DFT results

1. bare Ru(0001), reaction OMe* + H* → MeOH (ligand's removal by adsorbed hydrogen; following MeOH → OMe* + H*), 1.01 nm² cell: rev-vdW-DF2//r2SCAN+rVV10 (remark: not checked against measurements) E$_a$ 1.42 eV, reverse barrier from the adsorbed products 0.75 eV, overall energy barrier including desorption (largest rise from any state to a later one) 1.42 eV
2. monoclinic (P21/c) ZrO2 with Ba on 3.12% of the cation sites and compensating vacancies on 1.56% of the O sites, clamped to the polar phase's (001) plane at -2% biaxial strain, in its own lowest orientation, one quasi-random Zr31BaO63 cell: r2SCAN+rVV10 CN_eff(Ba) 5.9, average bond length l$_{av}$ of Ba 2.548 Å, CN_eff(Zr) 6.5, average bond length l$_{av}$ of Zr 2.122 Å, CN_eff(O) 3.3, average bond length l$_{av}$ of O 2.122 Å
3. the aqueous cleavage of the Ge-H bond of Ge(SiH3)(OH)2-H (a cluster model of SiGe) by OH⁻, 3 further explicit waters, etchant at 1 mol/L, associative path: ωB97M-V/C-PCM//B3LYP-D4 (remark: this method missed its lab check; ωB97M-V's barriers for Ge and SiGe are far above those from measured etch rates) largest free energy barrier at 25 °C measured from the reactants or any preceding minimum 77.7 kJ mol⁻¹, per-bond log10 TST rate (rate in s⁻¹) for 1 M etchant at T = 25 °C -0.8
4. CH$_2$CHCH$_2$* on Mo(110), 1.12 nm² cell: RPBE//rev-vdW-DF2 adlayer formation energy per adsorbate at 0.9/nm², with gaseous CH$_4$ and H$_2$ as reference states 2.42 eV, adlayer formation energy per adsorbate at 1.8/nm², with gaseous CH$_4$ and H$_2$ as reference states 2.46 eV, adlayer formation energy per adsorbate at 2.7/nm², with gaseous CH$_4$ and H$_2$ as reference states 2.48 eV, adlayer formation energy per adsorbate at 3.6/nm², with gaseous CH$_4$ and H$_2$ as reference states 2.64 eV, adlayer formation energy per adsorbate at 4.5/nm², with gaseous CH$_4$ and H$_2$ as reference states 3.10 eV, adlayer formation energy per adsorbate at 5.3/nm², with gaseous CH$_4$ and H$_2$ as reference states 3.66 eV
5. indium zinc oxide (amorphous, 2 In per 1 Zn), O vacancy (charge +1; the missing O was bonded to 3 In; nearest metals In at 1.8 Å, In at 2.3 Å, In at 3.4 Å, In at 3.6 Å and In at 3.7 Å): HSE06 on r2SCAN geometries (remark: not checked against measurements; a learned potential made the glass; it may ionize in a larger cell; this form is never the stable one in HSE06) overall ESR hyperfine broadening from In, Ga and H nuclei (standard deviation σ) 401.8 mT, overall ESR hyperfine broadening from In, Ga and H nuclei (standard deviation σ, single dominant nucleus excluded) 76.2 mT, unpaired-spin participation ratio relative to the cell size (about 170 atoms) 0.042
6. reaction Mo(N(CH3)2)4* + H* → Mo(N(CH3)2)3* + HN(CH3)2* on Si-terminated Mo3Si(110): harmonic transition-state theory on optB88-vdW//rev-vdW-DF2 (remark: the same calculation in rev-vdW-DF2 missed its lab check on barriers; the program warned about an electronic state; only an estimate, as no saddle converged) log10 k$_b$ (s⁻¹ per site, unit coverages) at 300 °C -19.2
7. HfZrO4 [Pc], Cu on Hf's site, net spin 4 μB at charge +1 and 3 μB at charge 0: HISS (remark: one charge is never the lowest (negative U); the same atoms are lower as another defect; the spin is unsure; such values missed their lab check) vertical emission energy for recombination of a conduction band electron with the defect in charge state +1 4.34 eV
8. gallium monoarsenide, Mg$_{Ga}$, in the growth that favours it most, with chemical potentials relative to the elements of -1.28 eV for Mg and -0.85 eV for Ga: r2SCAN with HSE06 band edges (remark: not checked against measurements) formation energy in the -1 charge state with the Fermi level at the valence band maximum 1.10 eV, defect formation energy E^f for a mid-gap Fermi level 0.42 eV